Crystal; Case; Method; Remark; Result
Ta diffusion along the coincidence interface of Ru(0001) with N-terminated TiN(111); matched at 16:13 surface cells, rotated by 13.9°, TiN strained by 0.3% and 0.3%; r²SCAN; "this method missed its lab check; an idealized interface"; energy of the segregated solute minus that at its most stable site in bulk Ru -1.79 eV
V_O near the a-ZrO2/a-SiO2 interface; 1.2 Å into the amorphous ZrO2 from interface 1; HSE; "one site in one model; shallow levels aren't counted; the defect moves or rebonds away from this site; a lower structure may be missing"; "stable charge state q at EF = EV (amorphous ZrO2) 2 e; q(EF = E_CBM), a-ZrO2 0.00 e"
alpha-Al2O3; point defect Na_Al, net spin 2 μB at charge 0 and 1 μB at charge -1; r2SCAN + one-dimensional multiphonon theory with HSE06 coupling; "less sure for a partly filled level; from an extrapolated curve; near or past the s-wave limit, so it only shows fast capture; such values missed their lab check badly, and real capture can be far faster"; hole capture cross-section σp at room temperature via direct multiphonon emission, defect charge q = -1 before capture 8.5e-14 cm²
CHCHCHC on the (001) face of Al/Cu-terminated η2-CuAl in the b < c < a setting; -; r2SCAN+rVV10//rev-vdW-DF2; the same calculation in rev-vdW-DF2 missed its lab check; reaction energy of formation from gaseous CH4 and gaseous H2 5.84 eV